Calculated properties

| compound | symmetry | system | method | remark | result |
|---|---|---|---|---|---|
| C | Fd-3m | Mg on C's site next to O on C's site, charge 0, spin 1, about Cs symmetry, nucleus: C with 3 C at 1.49 to 1.50 Å and 1 Mg at 2.01 Å, 4.31 Å from the atom with the most spin | r2SCAN on HSE06 geometries | the ground state is unsure; in a test radical the isotropic part was over 25% off the all-electron value | ¹³C isotropic hyperfine parameter a_iso 58.3 MHz; b(¹³C) (where A∥ = a + 2b) 24.1 MHz |
| magnesia | Fm-3m | (111) surface plane, O termination, outermost surface O site, 17.0 Å slab with Mg-terminated back face, cleaved at a 1.21 Å interplanar gap, geometry optimized with 1×1 periodicity | r2SCAN | may depend on the slab's thickness | outward displacement from the ideal bulk position -0.29 angstrom; magnitude of the lateral shift from the unrelaxed bulk position 0.00 angstrom; q_Bader -0.92 e; minimum O-Mg distance 1.926 angstrom; atomic magnetic moment 0.71 Bohr magnetons |